First-principles data

At the r2SCAN level, Cd on the Hf site in tetragonal HfO2 shows a net atomic charge of Cd from Bader analysis, defect charge state 0 of 1.39 e and a net atomic charge of Cd from Bader analysis, defect charge state -2 of 1.36 e.